DFT results

## Cu51La49 metallic glass (at.%)
r2SCAN results
remark: a learned potential made the glass; the density missed its lab check
mean coordination by solid-angle shells: 11.440
mean bond length by solid-angle shells: 3.204 Å